First-principles data

compound	symmetry	method	result
stibnite (antimony(III) sulfide)	-	r2SCAN+rVV10	dNN(Sb–S) 2.46 Å
NbTeSe	P3m1	r2SCAN+rVV10	dNN(Nb–Se) 2.60 Å; dNN(Nb–Te) 2.80 Å
ordered Sr0.5Ca0.5O2	C2, no. 5	DFT (r2SCAN)	distance between nearest oxygen atoms 1.49 Å; dNN(Ca–O) 2.38 Å; dNN(Sr–O) 2.51 Å
ThPb3	Pm-3m, no. 221	DFT (r2SCAN)	dNN(Th–Pb) 3.46 Å
niobium tetratelluride (NbTe4)	P4/mcc, no. 124	r2SCAN+rVV10	dNN(Nb–Te) 2.89 Å
SrZnSbO	P3m1, no. 156	r2SCAN+rVV10	dNN(Zn–O) 1.88 Å; dNN(Sr–O) 2.40 Å; dNN(Zn–Sb) 2.67 Å
TaVO5	Pnma, no. 62	DFT (r2SCAN)	dNN(V–O) 1.69 Å; dNN(Ta–O) 1.90 Å
Ba3FeIr2O9	P63/mmc	DFT (r2SCAN)	dNN(Ir–O) 1.97 Å; dNN(Fe–O) 2.02 Å; dNN(Ba–O) 2.87 Å
Ba3B6O11F2	P21, no. 4	DFT (r2SCAN)	dNN(B–O) 1.37 Å; dNN(Ba–F) 2.53 Å
Sr3InCrO6	R-3c, no. 167	r2SCAN+U	dNN(Cr–O) 2.02 Å; dNN(In–O) 2.22 Å; dNN(Sr–O) 2.51 Å
BaCu8P4	I4/m	DFT (r2SCAN)	dNN(Cu–P) 2.25 Å; dNN(Ba–P) 3.41 Å
carlfriesite (CaTe3O8)	-	DFT (r2SCAN)	dNN(Te–O) 1.89 Å; dNN(Ca–O) 2.37 Å